Computed values

Task: estimate the ωB97M-V without VV10//ωB97X-D3(BJ) result for gaseous InMeBr2 (name: dibromo(methyl)indium).
Answer: total dipole moment 3.21 D

Q: What does RPBE ΔSCF on r2SCAN+rVV10 geometries give for a surface Rh atom (bonded to 9 Rh, and to N of the adsorbate; 0.1 Å above the adsorbate-free surface's top heavy atom; one of 3 alike) beside the adsorbed product of the step N2H4 → NHNH2* + H* (N2H4 dissociates at a bond to H) on bare Rh(111) (coverage 1.01 per nm²) (remark: the product may have lower forms)?
A: The binding energy Eb of the rhodium 3d5/2 level with respect to the Fermi energy after calibration to one experimental line is 307.12 eV and the Rh 3d5/2 binding energy shift relative to the substrate peak is -0.10 eV.